DFT results

SrPd2Bi2 (P-1) | DFT (r2SCAN) | density of states N(E) averaged over approximately EF ± 0.4 eV 0.448 states/eV per atom